{"formula": "Si", "case": "F_i-Zn_Si pair, charge -1, C1 symmetry", "xc": "PBEsol at r²SCAN's lattice", "defect bond length d_F-Si from a single-k-point calculation in the 64-site supercell [angstrom]": 1.660}
{"formula": "surface of dried amorphous SiO2, with exposed Si atoms under strain and 1.4 free OH per square nanometre", "case": "F atom (bonded to Si of the surface) of reacted BF3 (split into BF2 (on O) and F (on Si)), coverage 0.69 per nm²", "xc": "r²SCAN+rVV10", "remark": "one small patch, and a learned potential made the glass; the surface is metastable, as it has a lower form; other products may be lower", "d(F–Si_surf) [angstrom]": 1.58, "perpendicular height above the outermost heavy atom of the adsorbate-free substrate [angstrom]": -0.1}
{"formula": "4H-SiC", "sg": "P63mc", "case": "F on C's site next to Ga on Si's site, 4H polytype, charge 0, Cs symmetry", "xc": "PBEsol at r²SCAN's lattice", "F-Si bond distance at the defect site [angstrom]": 1.671}